Compound  Space group  Functional  Result
ErSeI  #59  r²SCAN+rVV10  mean Bader basin volume (Er) 15.7 Å³; mean Bader basin volume (Se) 36.0 Å³; mean Bader basin volume (I) 50.3 Å³
Y3InO  #139  DFT (r2SCAN)  mean Bader basin volume (Y) 19.5 Å³; mean Bader basin volume (In) 43.8 Å³; mean Bader basin volume (O) 13.7 Å³